With r²SCAN, we obtain for cubic WSi (tungsten silicide) [P213] a density ρ of 12.24 g/cm³, a nearest-neighbor distance averaged over all atoms of 2.433 angstrom, a cell length a of 4.862 angstrom and a mean distance between the tungsten site and the 13 closest atoms of 2.782 angstrom.
With r²SCAN, we obtain for rhombohedral Sr3CuAg2As3 (strontium copper silver arsenide) [R32] a heat of formation of -0.90 eV atom⁻¹.
Calculations on ZrNb3C3 [R3m] (at 4.5 GPa) with r²SCAN (remark: doubtful: the average over energy may be far from the value at the Fermi level itself, and can even change the other way) yield an electronic DOS in a window of about ±0.2 eV centered on the Fermi energy of 0.623 states/eV per atom.
With r²SCAN, we obtain for monoclinic Pd-Pt-Al compound Pd2Pt2Al [C2/m] (using the Ni2Pt2Al cell parameters) an electronic DOS in a window of about ±0.2 eV centered on the Fermi energy of 0.680 states/eV per atom.